Q: What does PBEsol give for an atomically thin sheet of Hf3S3SeTe2 (remark: doubtful: it includes the strain energy of another functional's geometry)?
A: The mixing enthalpy ΔH_mix with respect to HfSTe and HfSSe in the same 2D structure is 6.005 meV per atom.

Q: What does CHGNet 0.3.0 (machine-learned potential) give for an atomically thin sheet of Hf3S3Se2Te (remark: doubtful: the cell and its end members may not have kept one structure)?
A: The mixing enthalpy ΔH_mix with respect to HfSTe and HfSSe in the same 2D structure is -3.524 meV per atom.

Q: What does r2SCAN give for an atomically thin sheet of ordered HfSTe0.25Se0.75 (remark: doubtful: it includes the strain energy of another functional's geometry)?
A: The mixing enthalpy ΔH_mix with respect to HfSTe and HfSSe in the same 2D structure is -1.085 meV per atom.